* TaWMo [P3m1]: PW91 volume per atom 16.6 Å³/atom
* Ti2CS2 [I4/mmm]: rVV10 wavenumber of the lowest-lying optical phonon at the Brillouin zone centre (negative if imaginary) 138.0 cm⁻¹
* Ga3NSe3 [P-62m]: PBE+D3(BJ) cell parameter a 7.806 Å, unit-cell edge length c 3.710 Å, D_calc 3.903 g/cm3, mean NN distance 2.058 Å, shortest Ga–neighbor distance in the first coordination shell 1.849 Å, distance from gallium to the furthest atom in its first coordination sphere 1.849 Å
* Zn3Na2GeAs4 [C222]: DFT-PBEsol E_f -0.19 eV/atom